Computed values

* Hf4SiP [P4/mcc], Zr substituting for Hf, 1 in 16: PET-OMat-S (machine-learned potential) ΔE<sub>sub</sub> -0.09 eV
* Mg2AgInSe4 [Cm], Cu substituting for Ag, 1 in 4: r2SCAN+rVV10+SOC (remark: doubtful: it includes the strain energy of another functional's geometry) ΔE<sub>sub</sub> -0.09 eV
* Mn<sub>3</sub>SnN [No. 221], C at the N position, substituted fraction x = 1/7: DFT (r2SCAN) (remark: doubtful) ΔE<sub>sub</sub> 0.59 eV
* Ba<sub>2</sub>Cu<sub>2</sub>Cd<sub>2</sub>S<sub>5</sub> [No. 12], Ni at the Cu position, substituted fraction x = 1/6: hybrid DFT (HSE06) (remark: doubtful: it includes the strain energy of another functional's geometry) ΔE<sub>sub</sub> -0.15 eV
* BaAg<sub>2</sub>Sn<sub>2</sub> [No. 139], La at the Ba position, substituted fraction x = 1/5: vdW-DF3-opt2 (remark: doubtful: it includes the strain energy of another functional's geometry) ΔE<sub>sub</sub> 0.11 eV
* CuInSiTe4 [I-4], Mn substituting for Cu, 1 in 5: MACE-MPA-0 (machine-learned potential) ΔE<sub>sub</sub> 0.20 eV
* orthorhombic YAlO<sub>3</sub>, C at the O position (5-fold site), substituted fraction x = 1/24: MACE-MPA-0 (machine-learned potential) ΔE<sub>sub</sub> 8.54 eV
* Mg<sub>9</sub>In<sub>2</sub>Al [No. 123], Cd at the Mg position (site 1 of 4), substituted fraction x = 1/36: MACE-MPA-0 (machine-learned potential) ΔE<sub>sub</sub> -0.08 eV
* YRhSb [No. 216], La at the Y position, substituted fraction x = 1/8: DFT (r2SCAN) ΔE<sub>sub</sub> 0.25 eV
* ThSi2-type YSi2 [I41/amd], Pt substituting for Si, 1 in 20: PET-OMAD-S (machine-learned potential) ΔE<sub>sub</sub> -2.77 eV
* CaInAlF<sub>6</sub> [No. 149], La at the Ca position, substituted fraction x = 1/6: DFT (r2SCAN) ΔE<sub>sub</sub> 1.36 eV
* ordered TaVGe<sub>0.5</sub>Si<sub>0.5</sub> [No. 99], In at the Ge position, substituted fraction x = 1/4: PET-OMAD-S (machine-learned potential) ΔE<sub>sub</sub> 2.37 eV
* BeCdZn<sub>2</sub>S<sub>4</sub> [No. 8], Se at the S position (site 1 of 8), substituted fraction x = 1/16: MACE-MPA-0 (machine-learned potential) ΔE<sub>sub</sub> 0.30 eV
* LaRhSn<sub>2</sub> [No. 166], Pd at the Rh position, substituted fraction x = 1/8: r2SCAN+rVV10 ΔE<sub>sub</sub> -0.21 eV
* stannite Cu<sub>2</sub>CdSnS<sub>4</sub>, Pd at the Sn position, substituted fraction x = 1/4: DFT (r2SCAN) ΔE<sub>sub</sub> 1.79 eV
* PtTe [R-3m], W substituting for Pt, 1 in 14: r2SCAN+rVV10 ΔE<sub>sub</sub> 1.88 eV